Simulation summary

Formula	Symmetry	Functional	Calculated least direct gap [eV]
triclinic NaCuBr₄	P1̄, #2	HSE06	1.03
monoclinic AgBiOI₂	P2₁/m, #11	HSE06	1.39
tetragonal Cs₃MgCl₅	I4/mcm, #140	r2SCAN	5.25
rhombohedral BaReO₃Cl₃	R3, #146	r2SCAN+rVV10	2.86
monoclinic RuOsAs₄	P2/m, #10	HSE06	1.59
orthorhombic Cs₂CaTe₂	Ibam, #72	r2SCAN	3.00
monoclinic HgTi₂N₂Cl₄	P2₁/c, #14	HSE06	1.58
monoclinic B₂O₃	Cc, #9	HSE06	9.78
cubic K₂S	Fm3̄m, #225	HSE06	3.57
hexagonal Na₂MgSi	P6₃/mmc, #194	HSE06	0.59
rhombohedral CsKSn₂O₃	R32, #155	HSE06	1.84
rhombohedral BaCrF₆	R3̄m, #166	r2SCAN+rVV10	0.67